gas-phase abstraction Si(CH3)3(N(CH3)2) + H → Si(CH2)(CH3)2(N(CH3)2) + H2
functional: ωB97X-D3(BJ)
S(products) − S(reactants) at 298 K and 1 bar: 23.6 J/(mol K)
vibrational zero-point term in Δ_rH: -9.3 kJ/mol

vapor-phase oxidative addition (OA) step Pt(PF3)3 + Si2H6 → Pt(SiH3)2(PF3)3
functional: ωB97X-D3(BJ)
remark: the path may end in a higher isomer of the product
S(products) − S(reactants) at 298 K and 1 bar: -191.7 J/(mol K)
vibrational zero-point term in Δ_rH: 10.1 kJ/mol